Calculated properties

## La5As4S (Immm)
r2SCAN with the coupling to phonons results
linear specific heat coefficient γ_el (r2SCAN, incl. any SOC correction): 6.41 mJ/(mol K²)